r2SCAN predicts that FeCoPt4Ni6 (space group Immm) has a mean distance from Co to its 12 nearest neighbours of 2.573 Å.
PBEsol predicts that Ni3Pt5CoFe (space group Cm, no. 8) has a mean distance from Co to its 12 nearest neighbours of 2.633 Å and a mean distance from Fe to its 12 nearest neighbours of 2.642 Å.
r2SCAN predicts that RhCo3Nb4 (space group Fmm2, no. 42) has a mean distance from Co to its 12 nearest neighbours of 2.727 Å.
PBEsol gives Zn2Ni9Co3Ru2 (space group Fmm2, no. 42) a mean distance from Co to its 12 nearest neighbours of 2.492 Å.
PBEsol predicts that Co4FeMn3 (space group Pmm2, no. 25) has a mean distance from Co to its 12 nearest neighbours of 2.421 Å.
PBEsol predicts that Ni3Pt5Co2 (space group C2/m, no. 12) has a mean distance from Co to its 12 nearest neighbours of 2.631 Å.
PBEsol predicts that Ni6RhCo5Zr4 (space group Fmmm, no. 69) has a mean distance from Co to its 12 nearest neighbours of 2.623 Å.
PBEsol predicts that Co2PtCu4 (space group P1) has a mean distance from Co to its 12 nearest neighbours of 2.541 Å.
PBEsol predicts that Ti7FeCo5 (space group Cm) has a mean distance from Co to its 12 nearest neighbours of 2.581 Å and a mean distance from Fe to its 12 nearest neighbours of 2.578 Å.
r2SCAN predicts that Ni2PtCo5 (space group Cm, no. 8) has a mean distance from Co to its 12 nearest neighbours of 2.521 Å.
PBEsol predicts that Ni3Pt4Co2 (space group C2/m, no. 12) has a mean distance from Co to its 12 nearest neighbours of 2.613 Å.
PBEsol predicts that Ti7Fe4Co2 (space group C2/m) has a mean distance from Co to its 12 nearest neighbours of 2.589 Å and a mean distance from Fe to its 12 nearest neighbours of 2.591 Å.
r2SCAN predicts that Ir5Co3Ru4 (space group C2, no. 5) has a mean distance from Co to its 12 nearest neighbours of 2.646 Å and a mean distance from Ir to its 12 nearest neighbours of 2.657 Å.
r2SCAN predicts that NiCu3Co (space group Cm, no. 8) has a mean distance from Co to its 12 nearest neighbours of 2.516 Å and a mean distance from Cu to its 12 nearest neighbours of 2.519 Å.
r2SCAN gives Fe4CoIr7 (space group Cmmm) (remark: not the ground state) a mean distance from Co to its 12 nearest neighbours of 2.661 Å.
PBEsol predicts that TiVWFeCo8 (space group Cm) has a mean distance from Co to its 12 nearest neighbours of 2.483 Å and a mean distance from Fe to its 12 nearest neighbours of 2.476 Å.
r2SCAN gives Ir5Co3Mo8 (space group Fmm2, no. 42) a mean distance from Co to its 12 nearest neighbours of 2.700 Å.
PBEsol gives Ni2Co3Ru5 (space group Amm2) a mean distance from Co to its 12 nearest neighbours of 2.556 Å.
r2SCAN gives Co2PtTi (space group P2_1/m, no. 11) a mean distance from Co to its 12 nearest neighbours of 2.634 Å.
r2SCAN gives NiCo3Pt4Mn (space group Imm2, no. 44) a mean distance from Co to its 12 nearest neighbours of 2.633 Å.
PBEsol gives Ni5RhCo5 (space group P1, no. 1) a mean distance from Co to its 12 nearest neighbours of 2.475 Å.
PBEsol predicts that Ni6PtCo2Cu5 (space group Cm, no. 8) has a mean distance from Co to its 12 nearest neighbours of 2.497 Å and a mean distance from Pt to its 12 nearest neighbours of 2.560 Å.
r2SCAN gives Al3Rh3IrCo2Ti3 (space group Imm2, no. 44) a mean distance from Co to its 12 nearest neighbours of 2.684 Å.
r2SCAN predicts that Cu7Pt4Co (space group P2/m, no. 10) has a mean distance from Co to its 12 nearest neighbours of 2.645 Å and a mean distance from Pt to its 12 nearest neighbours of 2.655 Å.